r2SCAN+rVV10 run on polar orthorhombic (Pca21) Hf0.5Zr0.5O2 with Er on 6.25% of the cation sites and compensating vacancies on 1.56% of the O sites, stress-free, one quasi-random Hf15Zr15Er2O63 cell finished: mean strain-clamped static permittivity, electronic plus ionic = 22.8, static dielectric constant along the long a axis at fixed strain = 19.8, strain-clamped static dielectric constant εbb = 24.0, static k value along the polar c axis at fixed strain = 24.5